{"formula": "CrO₁₆Zr₇", "sg": "#1", "xc": "r2SCAN", "compression modulus [GPa]": 202}
{"formula": "AlO₃Y perovskite", "xc": "HSE06", "minimum vertical separation between the two lowest conduction bands near the CBM (HSE06, up to 5 eV) [eV]": 0.12}